DFT results

| Crystal | System | Theory | Remark | Thermochemical threshold energy at 0 K [eV] |
|---|---|---|---|---|
| the gas-phase dissociative ionization e⁻ + BaMe2 → BaMe + CH3⁺ + 2 e⁻ | - | CCSD(T)//ωB97X-D3(BJ) | not checked against measurements | 11.81 |
| gas-phase dissociative ionization e⁻ + SeH(vinyl) → Se(vinyl) + H⁺ + 2 e⁻ | - | PBE0-D3(BJ)//ωB97X-D3(BJ) | not checked against measurements | 16.64 |
| gas-phase dissociative ionization e⁻ + MoCl2(OEt) → MoCl2 + OEt⁺ (rearranged) + 2 e⁻ | - | CCSD(T)//ωB97X-D3(BJ) | not checked against measurements | 10.29 |
| gas-phase dissociative ionization e⁻ + SiMe2(NHSiMe3) → SiMe2⁺ + NHSiMe3 + 2 e⁻ | - | B2GP-PLYP-D3(BJ)//ωB97X-D3(BJ) | not checked against measurements | 11.45 |
| gas-phase dissociative electron attachment e⁻ + InH3(PMe3) → InH2(PMe3)⁻ + H | - | B2GP-PLYP-D3(BJ)//ωB97X-D3(BJ) | not checked against measurements | 2.17 |
| the gas-phase dissociative electron attachment e⁻ + AlH2(NEtMe) → AlH(NEtMe) + H⁻ | - | PBE0-D3(BJ)//ωB97X-D3(BJ) | not checked against measurements | 2.84 |
| gas-phase negative ion formation via e⁻ + SF2Br → SFBr⁻ + F | - | CCSD(T)//ωB97X-D3(BJ) | not checked against measurements | 0.07 |
| gas-phase ion-pair formation e⁻ + Si(allyl)H3 → SiH3⁻ + allyl⁺ + e⁻ | - | PBE0-D3(BJ)//ωB97X-D3(BJ) | not checked against measurements | 9.75 |
| gas-phase dissociative ionization e⁻ + allyl → C2H3 + CH2⁺ + 2 e⁻ | parent molecule: allyl radical | B2GP-PLYP-D3(BJ)//ωB97X-D3(BJ) | not checked against measurements | 15.52 |
| the gas-phase dissociative electron attachment e⁻ + SnCl2(OMe2) → SnCl2⁻ + Me2O | - | ωB97M-V//ωB97X-D3(BJ) | not checked against measurements | -0.84 |
| gas-phase electron-impact dissociative ionization e + ZnCl2(OH2) → ZnCl(OH2)⁺ + Cl + 2e | - | ωB97M-V//ωB97X-D3(BJ) | not checked against measurements | 11.29 |
| the gas-phase dissociative electron attachment e⁻ + OCH3 → HCHO + H⁻ | parent molecule: methoxy radical | ωB97M-V//ωB97X-D3(BJ) | not checked against measurements | 0.18 |
| the gas-phase dissociative electron attachment e⁻ + Sn(iPr)(NMe2) → Sn(NMe2) + iPr⁻ | - | ωB97M-V//ωB97X-D3(BJ) | not checked against measurements | 2.36 |
| gas-phase dissociative ionization e⁻ + Zn(NEtMe) → Zn⁺ + NEtMe + 2 e⁻ | - | B2GP-PLYP-D3(BJ)//ωB97X-D3(BJ) | not checked against measurements | 9.73 |
| electron-induced ionization and fragmentation of an isolated Ag(O2CH) molecule into atomic silver and a rearranged O2CH⁺ ion (2 outgoing electrons) | - | ωB97M-V//ωB97X-D3(BJ) | not checked against measurements | 10.73 |
| gas-phase ion-pair formation e⁻ + CF3CF=CH2 → CF3⁻ + CH2=CF⁺ + e⁻ | parent molecule: 2,3,3,3-tetrafluoropropene | PBE0-D3(BJ)//ωB97X-D3(BJ) | not checked against measurements | 11.72 |